DFT results

formula  space group  functional  result
lithium yttrium tetraphosphate  No. 15  DFT-r2SCAN  hole band mass in a direction inclined at 8° to [001] 18 m_0; hole effective mass mh* at 8° from the (100) normal 22 m_0; b-axis hole effective mass 30 m_0
C12H16Cl2N4O5  No. 2  r2SCAN+rVV10  mh* (5° from b*) 2.2 m_0; hole effective mass mh* at 23° to the [101] axis 11 m_0; hole effective mass mh* at 6° to the [10−1] axis 42 m_0
Cm2SBr4  No. 15  r2SCAN+rVV10  hole effective mass mh* at 8° from the (100) normal 0.51 m_0; hole band mass in a direction inclined at 8° to [001] 3.6 m_0; b-axis hole effective mass 6.9 m_0
cesium lanthanum silver selenide CsLa2AgSe4  No. 63  r2SCAN+rVV10  hole effective mass along a 0.77 m_0; hole effective mass along c 2.2 m_0; b-axis hole effective mass 3.7 m_0
PaAt4  No. 12  r2SCAN+rVV10  hole effective mass along a 27 m_0; b-axis hole effective mass 41 m_0
indium neptunium bromide In2NpBr8  No. 12  r2SCAN+rVV10  effective mass of holes at 9° to the ab-plane normal 1.2 m_0; b-axis hole effective mass 3.2 m_0; hole effective mass at 9° from the a axis 14 m_0
sodium zinc tin oxide Na2ZnSnO4  No. 10  DFT-r2SCAN  b-axis hole effective mass 0.80 m_0; hole effective mass at 9° from the a axis 20 m_0
barium magnesium osmium hydride BaMg2OsH8  No. 131  DFT-r2SCAN  valence-band hole effective mass within the ab plane 3.1 m_0; hole effective mass along c 3.6 m_0
barium vanadium oxide BaV13O18  No. 1  r2SCAN+U  effective mass of holes in the [111] direction 12 m_0
LaH(CN2)  No. 11  DFT-r2SCAN  hole band mass in a direction inclined at 16° to [001] 0.78 m_0; hole effective mass mh* at 16° from the (100) normal 1.7 m_0; b-axis hole effective mass 2.3 m_0
CuS2O5  C2/c  r2SCAN+rVV10  hole band mass in a direction inclined at 3° to [001] 1.1 m_0; b-axis hole effective mass 11 m_0; hole effective mass mh* at 3° from the (100) normal 12 m_0
cesium nickel indium chloride CsNiInCl6  No. 149  r2SCAN+U+rVV10  valence-band hole effective mass within the ab plane 5.2 m_0; hole effective mass along c 22 m_0
strontium cobalt tantalum oxide Sr4CoTaO8  No. 65  r2SCAN+U  hole effective mass along a 0.99 m_0; b-axis hole effective mass 1.9 m_0; hole effective mass along c 24 m_0
diindium trisulfide  No. 109  r2SCAN+rVV10  valence-band hole effective mass within the ab plane 1.2 m_0; hole effective mass along c 4.4 m_0
NaScSiO4  No. 62  DFT-r2SCAN  b-axis hole effective mass 1.5 m_0; hole effective mass along c 5.5 m_0; hole effective mass along a 42 m_0
Rb7Fe2O8  P21/c  r2SCAN+U  b-axis hole effective mass 13 m_0; hole effective mass along a 16 m_0
Li2TlIO6  No. 146  DFT-r2SCAN  valence-band hole effective mass within the ab plane 3.0 m_0; hole effective mass along c 2.4 m_0
Y2Si4CN6  No. 14  DFT-r2SCAN  hole effective mass at 3° from the a axis 1.8 m_0; b-axis hole effective mass 1.9 m_0; effective mass of holes at 3° to the ab-plane normal 12 m_0
Ca3C3Se  No. 1  DFT-r2SCAN  hole effective mass at 10° from the a axis 0.47 m_0; hole band mass in a direction inclined at 9° to [001] 1.1 m_0; mh* (7° from b*) 2.0 m_0
Cs2NbBrCl6  P-1  r2SCAN+rVV10  effective mass of holes in the [11−1] direction 1.4 m_0; hole effective mass at 27° from the a axis 11 m_0
RbYP4O12  No. 14  DFT-r2SCAN  hole effective mass at 6° from the a axis 22 m_0; b-axis hole effective mass 36 m_0
TlInS2  C2/c  r2SCAN+rVV10  hole band mass in a direction inclined at 6° to [001] 0.23 m_0; b-axis hole effective mass 0.72 m_0; hole effective mass mh* at 6° from the (100) normal 0.84 m_0
potassium magnesium rhodium fluoride KMgRhF6  No. 74  DFT-r2SCAN  b-axis hole effective mass 1.9 m_0; hole effective mass along c 41 m_0
Sr2CaIn2As4  C2/m  r2SCAN+rVV10  hole band mass in a direction inclined at 4° to [001] 0.29 m_0; hole effective mass mh* at 4° from the (100) normal 0.81 m_0; b-axis hole effective mass 1.9 m_0